formula & space group & system & method & remark & result \\
\hline
ordered Hf0.5Zr0.5O2 & Pc, #7 & gold-on-hafnium substitution, polar orthorhombic phase, Hf and Zr in alternate (001) planes, charge -2, spin 1/2, about C1 symmetry, nucleus: O with 2 Zr at 2.10 to 2.30 Å and 2 Hf at 2.15 to 2.23 Å, 4.46 Å from the atom with the most spin & r²SCAN on HSE06 geometries & in a test radical the isotropic part was over 25% off the all-electron value & ¹⁷O isotropic hyperfine coupling constant -4.59 MHz; ¹⁷O dipolar hyperfine coupling T (A∥ = a_iso + 2T) -1.69 MHz \\
monoclinic HfO2 & - & complex formed by a tin-on-hafnium substitution and interstitial lithium, charge 0, spin 1/2, about C1 symmetry, nucleus: O with 3 Hf at 2.11 to 2.24 Å and 1 Sn at 2.20 Å, 2.2 Å from the atom with the most spin & PBEsol on HSE06 geometries & this charge is never the stable one & ¹⁷O isotropic hyperfine coupling constant -60.2 MHz; ¹⁷O dipolar hyperfine coupling T (A∥ = a_iso + 2T) -7.19 MHz; nuclear quadrupole coupling constant of ¹⁷O -1.86 MHz; Voronoi atomic spin population ρ 0.060 electrons \\
hafnon (HfSiO4) & - & complex formed by antisite silicon on the hafnium sublattice and a missing hafnium atom, charge 0, spin 1, about C1 symmetry, nucleus: O with 1 Si at 1.62 Å and 2 Hf at 2.12 to 2.34 Å, 5.22 Å from the atom with the most spin & r²SCAN on HSE06 geometries & in a test radical the isotropic part was over 25% off the all-electron value & ¹⁷O isotropic hyperfine coupling constant -3.90 MHz; ¹⁷O dipolar hyperfine coupling T (A∥ = a_iso + 2T) -3.31 MHz \\
hexagonal La2O3 & - & complex formed by a germanium-on-lanthanum substitution and a germanium-on-lanthanum substitution, charge +1, spin 1/2, about C1 symmetry, nucleus: O with 5 La at 2.42 to 2.82 Å, 3.31 Å from the atom with the most spin, mean of 2 alike & PBEsol on HSE06 geometries & this charge is never the stable one & ¹⁷O isotropic hyperfine coupling constant -8.45 MHz; ¹⁷O dipolar hyperfine coupling T (A∥ = a_iso + 2T) -4.10 MHz; nuclear quadrupole coupling constant of ¹⁷O 1.07 MHz; Voronoi atomic spin population ρ 0.034 electrons \\
alpha-Al2O3 & R-3c, #167 & complex formed by a carbon-on-oxygen substitution and a zirconium-on-aluminum substitution, charge 0, spin 1/2, about C1 symmetry, nucleus: O with 4 Al at 1.86 to 1.97 Å, 2.63 Å from the atom with the most spin & DD-PBE0 on HSE06 geometries & - & ¹⁷O isotropic hyperfine coupling constant -23.9 MHz; ¹⁷O dipolar hyperfine coupling T (A∥ = a_iso + 2T) -5.17 MHz; nuclear quadrupole coupling constant of ¹⁷O 2.17 MHz; Voronoi atomic spin population ρ 0.034 electrons \\
MgO & Fm-3m & F on O's site next to a vacancy of Mg, charge +1, spin 1, about Cs symmetry, nucleus: O with 5 Mg at 2.12 to 2.23 Å, with the most spin & PBEsol on HSE06 geometries & HSE06, which gave the structure, may spread the hole too far & ¹⁷O isotropic hyperfine coupling constant -11.3 MHz; ¹⁷O dipolar hyperfine coupling T (A∥ = a_iso + 2T) -32.1 MHz; nuclear quadrupole coupling constant of ¹⁷O -7.42 MHz; Voronoi atomic spin population ρ 0.485 electrons \\
β-Ga2O3 & C2/m & Al on Ga's site next to Be on Ga's site, charge 0, spin 1/2, on the Ga site with 4 O at a mean 1.84 Å and the Ga site with 6 O at a mean 2.00 Å, about C1 symmetry, nucleus: O with 1 Be at 1.60 Å and 2 Ga at 1.83 to 1.94 Å, 2.7 Å from the atom with the most spin, the higher in isotropic coupling's size of 2 such & hybrid DFT (HSE06) & - & ¹⁷O isotropic hyperfine coupling constant -3.10 MHz; ¹⁷O dipolar hyperfine coupling T (A∥ = a_iso + 2T) -4.07 MHz; nuclear quadrupole coupling constant of ¹⁷O 5.56 MHz; η_Q 0.42; Voronoi atomic spin population ρ 0.021 electrons; s-orbital spin population in the atom's PAW sphere 0.001 electrons \\
monoclinic ZrO2 & - & complex formed by a hafnium-on-zirconium substitution and a niobium-on-zirconium substitution, charge -1, spin 1, about C1 symmetry, nucleus: O with 3 Zr at 2.15 to 2.23 Å and 1 Nb at 2.28 Å, 2.28 Å from the atom with the most spin & PBEsol on HSE06 geometries & - & ¹⁷O isotropic hyperfine coupling constant 0.97 MHz; ¹⁷O dipolar hyperfine coupling T (A∥ = a_iso + 2T) 1.57 MHz; nuclear quadrupole coupling constant of ¹⁷O 0.58 MHz; Voronoi atomic spin population ρ 0.049 electrons \\
cubic Y2O3 & - & zinc-on-yttrium substitution, charge 0, spin 1/2, on the Y site with 6 O at a mean 2.28 Å, about C1 symmetry, nucleus: O with 1 Zn at 2.21 Å and 3 Y at 2.29 to 2.33 Å, 2.95 Å from the atom with the most spin & r²SCAN on HSE06 geometries & a lower, rearranged state exists; in a test radical the isotropic part was over 25% off the all-electron value & ¹⁷O isotropic hyperfine coupling constant -8.50 MHz; ¹⁷O dipolar hyperfine coupling T (A∥ = a_iso + 2T) -9.84 MHz \\
rutile SnO2 & - & cobalt-on-tin substitution, charge -1, spin 2, about D2h symmetry, nucleus: O with 2 Sn at 2.03 to 2.04 Å and 1 Co at 2.04 Å, 2.04 Å from the atom with the most spin, mean of 4 alike & DD-PBE0 on HSE06 geometries & - & ¹⁷O isotropic hyperfine coupling constant -15.6 MHz; ¹⁷O dipolar hyperfine coupling T (A∥ = a_iso + 2T) -3.17 MHz; nuclear quadrupole coupling constant of ¹⁷O 5.70 MHz; Voronoi atomic spin population ρ 0.108 electrons \\
low quartz (SiO2) & - & complex formed by a germanium-on-silicon substitution and a sulfur-on-oxygen substitution, charge -1, spin 1/2, about C1 symmetry, nucleus: O with 1 Si at 1.58 Å and 1 Ge at 1.82 Å, 1.82 Å from the atom with the most spin & PBEsol on HSE06 geometries & a lower, rearranged state exists & ¹⁷O isotropic hyperfine coupling constant -35.1 MHz; ¹⁷O dipolar hyperfine coupling T (A∥ = a_iso + 2T) -2.49 MHz; nuclear quadrupole coupling constant of ¹⁷O -5.65 MHz; Voronoi atomic spin population ρ 0.018 electrons \\
bixbyite In2O3 & Ia-3 & Os on In's site, charge +2, spin 3/2, on the In site with 6 O at a mean 2.18 Å, about S6 symmetry, nucleus: O with 4 In at 2.10 to 2.26 Å, 4.05 Å from the atom with the most spin, mean of 6 alike & PBEsol on HSE06 geometries & - & ¹⁷O isotropic hyperfine coupling constant -3.86 MHz; ¹⁷O dipolar hyperfine coupling T (A∥ = a_iso + 2T) -0.76 MHz; nuclear quadrupole coupling constant of ¹⁷O -1.49 MHz; Voronoi atomic spin population ρ 0.029 electrons \\
tetragonal SrTiO3 & I4/mcm & Mg on Ti's site next to interstitial H, charge 0, spin 1/2, about C1 symmetry, nucleus: O with 1 H at 1.82 Å, 1 Ti at 1.86 Å, 1 Mg at 2.07 Å and 3 Sr at 2.71 to 2.92 Å, 2.76 Å from the atom with the most spin & PBEsol on HSE06 geometries & this charge is never the stable one; some of the distortion may be the host's own & ¹⁷O isotropic hyperfine coupling constant -6.30 MHz; ¹⁷O dipolar hyperfine coupling T (A∥ = a_iso + 2T) -10.3 MHz; nuclear quadrupole coupling constant of ¹⁷O 1.22 MHz; Voronoi atomic spin population ρ 0.067 electrons \\
ZrSiO4 & I41/amd & interstitial H, charge 0, spin 1/2, about C1 symmetry, nucleus: O with 1 Si at 1.61 Å and 2 Zr at 2.21 to 2.22 Å, 2.22 Å from the atom with the most spin & PBEsol on HSE06 geometries & this charge is never the stable one & ¹⁷O isotropic hyperfine coupling constant 5.62 MHz; ¹⁷O dipolar hyperfine coupling T (A∥ = a_iso + 2T) -0.56 MHz; Voronoi atomic spin population ρ 0.023 electrons \\
anatase TiO2 & I41/amd & Ni on Ti's site, charge +2, spin 1, about C2 symmetry, nucleus: O with 3 Ti at 1.92 to 1.99 Å, 2.75 Å from the atom with the most spin, mean of 2 alike & DD-PBE0 on HSE06 geometries & a lower, rearranged state exists & ¹⁷O isotropic hyperfine coupling constant -3.28 MHz; ¹⁷O dipolar hyperfine coupling T (A∥ = a_iso + 2T) -3.35 MHz; nuclear quadrupole coupling constant of ¹⁷O -1.18 MHz; Voronoi atomic spin population ρ 0.037 electrons \\
Ga1 In1 O4 Zn1 & P2/m, #10 & rhenium-on-gallium substitution, Ga and Zn ordered in rows, charge +2, spin 1, about Cs symmetry, nucleus: O with 1 Re at 1.81 Å and 2 Zn at 2.08 Å, 1.81 Å from the atom with the most spin & r²SCAN on HSE06 geometries & in a test radical the isotropic part was over 25% off the all-electron value & ¹⁷O isotropic hyperfine coupling constant -7.69 MHz; ¹⁷O dipolar hyperfine coupling T (A∥ = a_iso + 2T) -10.2 MHz \\
O1 Zn1 & - & osmium-on-zinc substitution, charge +3, spin 1/2, about Cs symmetry, nucleus: O with 3 Zn at 1.97 to 2.00 Å and 1 Os at 2.07 Å, 2.07 Å from the atom with the most spin & hybrid DFT (HSE06) & - & ¹⁷O isotropic hyperfine coupling constant 2.51 MHz; ¹⁷O dipolar hyperfine coupling T (A∥ = a_iso + 2T) -2.63 MHz; nuclear quadrupole coupling constant of ¹⁷O -2.41 MHz; η_Q 0.43; Voronoi atomic spin population ρ 0.014 electrons; p-orbital spin population in the atom's PAW sphere 0.001 electrons \\